DFT results

We ran PBEsol + Boltzmann transport with a constant mean free path on Sc2Au2Sn (space group P4/mbm) (r2SCAN structure) (remark: not checked against measurements) and found that its orbital contribution to the transverse MR ratio (3-axis avg., B·λ = 100 T·nm) is 1.3 %, its orbital contribution to the transverse MR ratio (3-axis avg., B·λ = 1000 T·nm) is 42 %, its relative resistivity change from orbital motion in a longitudinal magnetic field, averaged over three axes at Bℓ = 100 T nm is 0.70 % and its relative resistivity change from orbital motion in a longitudinal magnetic field, averaged over three axes at Bℓ = 1000 T nm is 14 %.
When Zr5Sn3Si (space group P63/mcm, No. 193) (DFT-r2SCAN optimised crystal structure) is calculated with LAK + Boltzmann transport with a constant mean free path (remark: not checked against measurements), the orbital contribution to the transverse MR ratio (3-axis avg., B·λ = 100 T·nm) is 4.0 %, the orbital contribution to the transverse MR ratio (3-axis avg., B·λ = 1000 T·nm) is 79 %, the relative resistivity change from orbital motion in a longitudinal magnetic field, averaged over three axes at Bℓ = 100 T nm is 1.9 % and the relative resistivity change from orbital motion in a longitudinal magnetic field, averaged over three axes at Bℓ = 1000 T nm is 24 %.
We ran PBEsol + Boltzmann transport with a constant mean free path on B2 ScAg (space group Pm-3m, No. 221) (DFT-r2SCAN optimised crystal structure) (remark: not checked against measurements) and found that its orbital contribution to the transverse MR ratio (3-axis avg., B·λ = 100 T·nm) is 0.97 %, its orbital contribution to the transverse MR ratio (3-axis avg., B·λ = 1000 T·nm) is 22 %, its relative resistivity change from orbital motion in a longitudinal magnetic field, averaged over three axes at Bℓ = 100 T nm is 0.42 % and its relative resistivity change from orbital motion in a longitudinal magnetic field, averaged over three axes at Bℓ = 1000 T nm is 7.8 %.
When C15 LuRh2 (DFT-r2SCAN optimised crystal structure) is calculated with LAK + Boltzmann transport with a constant mean free path (remark: not checked against measurements), the orbital contribution to the transverse MR ratio (3-axis avg., B·λ = 100 T·nm) is 2.6 %, the orbital contribution to the transverse MR ratio (3-axis avg., B·λ = 1000 T·nm) is 62 %, the relative resistivity change from orbital motion in a longitudinal magnetic field, averaged over three axes at Bℓ = 100 T nm is 0.86 % and the relative resistivity change from orbital motion in a longitudinal magnetic field, averaged over three axes at Bℓ = 1000 T nm is 14 %.
We ran r2SCAN+SOC + Boltzmann transport with a constant mean free path on antiperovskite La3AlN (space group Pm-3m) (r2SCAN structure) (remark: not checked against measurements; without dispersion, so weakly bound layers or chains may lie too far apart) and found that its orbital contribution to the transverse MR ratio (3-axis avg., B·λ = 100 T·nm) is 1.0 %, its orbital contribution to the transverse MR ratio (3-axis avg., B·λ = 1000 T·nm) is 24 %, its relative resistivity change from orbital motion in a longitudinal magnetic field, averaged over three axes at Bℓ = 100 T nm is 0.33 % and its relative resistivity change from orbital motion in a longitudinal magnetic field, averaged over three axes at Bℓ = 1000 T nm is 4.3 %.
When Y3AlC3 (space group Pmma) (r2SCAN structure, axes b < a < c) is calculated with PBEsol + Boltzmann transport with a constant mean free path (remark: not checked against measurements; without dispersion, so weakly bound layers or chains may lie too far apart), the orbital contribution to the transverse MR ratio (3-axis avg., B·λ = 100 T·nm) is 1.1 %, the orbital contribution to the transverse MR ratio (3-axis avg., B·λ = 1000 T·nm) is 44 %, the relative resistivity change from orbital motion in a longitudinal magnetic field, averaged over three axes at Bℓ = 100 T nm is 0.35 % and the relative resistivity change from orbital motion in a longitudinal magnetic field, averaged over three axes at Bℓ = 1000 T nm is 7.6 %.
We ran r2SCAN + Boltzmann transport with a constant mean free path on YPd2Si2 (space group I4/mmm, No. 139) (DFT-r2SCAN optimised crystal structure) (remark: not checked against measurements) and found that its orbital contribution to the transverse MR ratio (3-axis avg., B·λ = 100 T·nm) is 0.76 %, its orbital contribution to the transverse MR ratio (3-axis avg., B·λ = 1000 T·nm) is 23 %, its relative resistivity change from orbital motion in a longitudinal magnetic field, averaged over three axes at Bℓ = 100 T nm is 0.29 % and its relative resistivity change from orbital motion in a longitudinal magnetic field, averaged over three axes at Bℓ = 1000 T nm is 12 %.
We ran PBEsol + Boltzmann transport with a constant mean free path on L21 YAg2In (DFT-r2SCAN optimised crystal structure) (remark: not checked against measurements) and found that its orbital contribution to the transverse MR ratio (3-axis avg., B·λ = 100 T·nm) is 1.5 %, its orbital contribution to the transverse MR ratio (3-axis avg., B·λ = 1000 T·nm) is 53 %, its relative resistivity change from orbital motion in a longitudinal magnetic field, averaged over three axes at Bℓ = 100 T nm is 0.85 % and its relative resistivity change from orbital motion in a longitudinal magnetic field, averaged over three axes at Bℓ = 1000 T nm is 14 %.
When ScPt2Si (space group Cmcm, No. 63) (structure optimized with r2SCAN, axes chosen so that b > c > a) is calculated with PBEsol + Boltzmann transport with a constant mean free path (remark: not checked against measurements), the orbital contribution to the transverse MR ratio (3-axis avg., B·λ = 100 T·nm) is 0.83 %, the orbital contribution to the transverse MR ratio (3-axis avg., B·λ = 1000 T·nm) is 24 %, the relative resistivity change from orbital motion in a longitudinal magnetic field, averaged over three axes at Bℓ = 100 T nm is 0.28 % and the relative resistivity change from orbital motion in a longitudinal magnetic field, averaged over three axes at Bℓ = 1000 T nm is 7.2 %.
We ran PBEsol + Boltzmann transport with a constant mean free path on rock-salt ScAs (space group Fm-3m, No. 225) (DFT-r2SCAN optimised crystal structure) (remark: not checked against measurements) and found that its orbital contribution to the transverse MR ratio (3-axis avg., B·λ = 100 T·nm) is 1.1 %, its orbital contribution to the transverse MR ratio (3-axis avg., B·λ = 1000 T·nm) is 61 %, its relative resistivity change from orbital motion in a longitudinal magnetic field, averaged over three axes at Bℓ = 100 T nm is 0.091 % and its relative resistivity change from orbital motion in a longitudinal magnetic field, averaged over three axes at Bℓ = 1000 T nm is 1.7 %.
We ran HSE06 + Boltzmann transport with a constant mean free path on Bi2Nb3S6 (space group P63/mcm, No. 193) (DFT-r2SCAN optimised crystal structure) (remark: not checked against measurements) and found that its orbital contribution to the transverse MR ratio (3-axis avg., B·λ = 100 T·nm) is 0.91 %, its orbital contribution to the transverse MR ratio (3-axis avg., B·λ = 1000 T·nm) is 25 %, its relative resistivity change from orbital motion in a longitudinal magnetic field, averaged over three axes at Bℓ = 100 T nm is 0.11 % and its relative resistivity change from orbital motion in a longitudinal magnetic field, averaged over three axes at Bℓ = 1000 T nm is 1.9 %.
When LuZn2 (space group Imma, No. 74) (r2SCAN-relaxed structure, a < b < c) is calculated with r2SCAN+SOC + Boltzmann transport with a constant mean free path (remark: not checked against measurements), the orbital contribution to the transverse MR ratio (3-axis avg., B·λ = 100 T·nm) is 1.1 %, the orbital contribution to the transverse MR ratio (3-axis avg., B·λ = 1000 T·nm) is 27 %, the relative resistivity change from orbital motion in a longitudinal magnetic field, averaged over three axes at Bℓ = 100 T nm is 0.41 % and the relative resistivity change from orbital motion in a longitudinal magnetic field, averaged over three axes at Bℓ = 1000 T nm is 9.9 %.
We ran HSE06 + Boltzmann transport with a constant mean free path on IrGe (space group Pnma) (r2SCAN structure, axes b < a < c) (remark: not checked against measurements) and found that its orbital contribution to the transverse MR ratio (3-axis avg., B·λ = 100 T·nm) is 0.89 %, its orbital contribution to the transverse MR ratio (3-axis avg., B·λ = 1000 T·nm) is 26 %, its relative resistivity change from orbital motion in a longitudinal magnetic field, averaged over three axes at Bℓ = 100 T nm is 0.47 % and its relative resistivity change from orbital motion in a longitudinal magnetic field, averaged over three axes at Bℓ = 1000 T nm is 14 %.
When HfCoP (space group Pnma, No. 62) (r2SCAN-relaxed structure, b < a < c) is calculated with r2SCAN + Boltzmann transport with a constant mean free path (remark: not checked against measurements; its Fermi surface is small, so slight doping could change this greatly), the orbital contribution to the transverse MR ratio (3-axis avg., B·λ = 100 T·nm) is 4.4 %, the orbital contribution to the transverse MR ratio (3-axis avg., B·λ = 1000 T·nm) is 160 %, the relative resistivity change from orbital motion in a longitudinal magnetic field, averaged over three axes at Bℓ = 100 T nm is 0.94 % and the relative resistivity change from orbital motion in a longitudinal magnetic field, averaged over three axes at Bℓ = 1000 T nm is 16 %.
When orthorhombic OsB2 (space group Pmmn) (r2SCAN structure, axes a < c < b) is calculated with HSE06 + Boltzmann transport with a constant mean free path (remark: not checked against measurements), the orbital contribution to the transverse MR ratio (3-axis avg., B·λ = 100 T·nm) is 0.48 %, the orbital contribution to the transverse MR ratio (3-axis avg., B·λ = 1000 T·nm) is 21 %, the relative resistivity change from orbital motion in a longitudinal magnetic field, averaged over three axes at Bℓ = 100 T nm is 0.12 % and the relative resistivity change from orbital motion in a longitudinal magnetic field, averaged over three axes at Bℓ = 1000 T nm is 4.3 %.
We ran HSE06 + Boltzmann transport with a constant mean free path on CaCu5-type YCu5 (space group P6/mmm) (r2SCAN structure) (remark: not checked against measurements) and found that its orbital contribution to the transverse MR ratio (3-axis avg., B·λ = 100 T·nm) is 2.6 %, its orbital contribution to the transverse MR ratio (3-axis avg., B·λ = 1000 T·nm) is 51 %, its relative resistivity change from orbital motion in a longitudinal magnetic field, averaged over three axes at Bℓ = 100 T nm is 1.2 % and its relative resistivity change from orbital motion in a longitudinal magnetic field, averaged over three axes at Bℓ = 1000 T nm is 18 %.
When A15 Nb3Pt (space group Pm-3n, No. 223) (DFT-r2SCAN optimised crystal structure) is calculated with HSE06 + Boltzmann transport with a constant mean free path (remark: not checked against measurements; the lattice has imaginary phonons at 295 K in one or more functionals), the orbital contribution to the transverse MR ratio (3-axis avg., B·λ = 100 T·nm) is 2.8 %, the orbital contribution to the transverse MR ratio (3-axis avg., B·λ = 1000 T·nm) is 84 %, the relative resistivity change from orbital motion in a longitudinal magnetic field, averaged over three axes at Bℓ = 100 T nm is 1.2 % and the relative resistivity change from orbital motion in a longitudinal magnetic field, averaged over three axes at Bℓ = 1000 T nm is 22 %.
When CoTe2 (space group P-3m1, No. 164) (DFT-r2SCAN optimised crystal structure) is calculated with r2SCAN+SOC + Boltzmann transport with a constant mean free path (remark: not checked against measurements; without dispersion, so weakly bound layers or chains may lie too far apart), the orbital contribution to the transverse MR ratio (3-axis avg., B·λ = 100 T·nm) is 0.26 %, the orbital contribution to the transverse MR ratio (3-axis avg., B·λ = 1000 T·nm) is 14 %, the relative resistivity change from orbital motion in a longitudinal magnetic field, averaged over three axes at Bℓ = 100 T nm is 0.23 % and the relative resistivity change from orbital motion in a longitudinal magnetic field, averaged over three axes at Bℓ = 1000 T nm is 13 %.
We ran LAK + Boltzmann transport with a constant mean free path on RhSn4 (space group I41/acd, No. 142) (DFT-r2SCAN optimised crystal structure) (remark: not checked against measurements) and found that its orbital contribution to the transverse MR ratio (3-axis avg., B·λ = 100 T·nm) is 5.4 %, its orbital contribution to the transverse MR ratio (3-axis avg., B·λ = 1000 T·nm) is 95 %, its relative resistivity change from orbital motion in a longitudinal magnetic field, averaged over three axes at Bℓ = 100 T nm is 2.2 % and its relative resistivity change from orbital motion in a longitudinal magnetic field, averaged over three axes at Bℓ = 1000 T nm is 26 %.
We ran PBEsol + Boltzmann transport with a constant mean free path on SrCu2Sb2 (space group P4/nmm, No. 129) (DFT-r2SCAN optimised crystal structure) (remark: not checked against measurements) and found that its orbital contribution to the transverse MR ratio (3-axis avg., B·λ = 100 T·nm) is 3.7 %, its orbital contribution to the transverse MR ratio (3-axis avg., B·λ = 1000 T·nm) is 110 %, its relative resistivity change from orbital motion in a longitudinal magnetic field, averaged over three axes at Bℓ = 100 T nm is 0.59 % and its relative resistivity change from orbital motion in a longitudinal magnetic field, averaged over three axes at Bℓ = 1000 T nm is 9.2 %.
We ran r2SCAN+SOC + Boltzmann transport with a constant mean free path on ThSi2-type YSi2 (space group I41/amd) (r2SCAN structure) (remark: not checked against measurements) and found that its orbital contribution to the transverse MR ratio (3-axis avg., B·λ = 100 T·nm) is 2.0 %, its orbital contribution to the transverse MR ratio (3-axis avg., B·λ = 1000 T·nm) is 65 %, its relative resistivity change from orbital motion in a longitudinal magnetic field, averaged over three axes at Bℓ = 100 T nm is 1.3 % and its relative resistivity change from orbital motion in a longitudinal magnetic field, averaged over three axes at Bℓ = 1000 T nm is 28 %.
We ran r2SCAN+SOC + Boltzmann transport with a constant mean free path on ZrAu4 (space group Pnma, No. 62) (r2SCAN-relaxed structure, b < a < c) (remark: not checked against measurements) and found that its orbital contribution to the transverse MR ratio (3-axis avg., B·λ = 100 T·nm) is 2.6 %, its orbital contribution to the transverse MR ratio (3-axis avg., B·λ = 1000 T·nm) is 70 %, its relative resistivity change from orbital motion in a longitudinal magnetic field, averaged over three axes at Bℓ = 100 T nm is 0.93 % and its relative resistivity change from orbital motion in a longitudinal magnetic field, averaged over three axes at Bℓ = 1000 T nm is 14 %.
When TlCu4Se3 (space group P4/mmm) (r2SCAN structure) is calculated with LAK + Boltzmann transport with a constant mean free path (remark: not checked against measurements), the orbital contribution to the transverse MR ratio (3-axis avg., B·λ = 100 T·nm) is 1.4 %, the orbital contribution to the transverse MR ratio (3-axis avg., B·λ = 1000 T·nm) is 56 %, the relative resistivity change from orbital motion in a longitudinal magnetic field, averaged over three axes at Bℓ = 100 T nm is 0.83 % and the relative resistivity change from orbital motion in a longitudinal magnetic field, averaged over three axes at Bℓ = 1000 T nm is 31 %.
We ran LAK + Boltzmann transport with a constant mean free path on YZnGe (space group P63/mmc, No. 194) (DFT-r2SCAN optimised crystal structure) (remark: not checked against measurements) and found that its orbital contribution to the transverse MR ratio (3-axis avg., B·λ = 100 T·nm) is 1.5 %, its orbital contribution to the transverse MR ratio (3-axis avg., B·λ = 1000 T·nm) is 44 %, its relative resistivity change from orbital motion in a longitudinal magnetic field, averaged over three axes at Bℓ = 100 T nm is 0.23 % and its relative resistivity change from orbital motion in a longitudinal magnetic field, averaged over three axes at Bℓ = 1000 T nm is 3.7 %.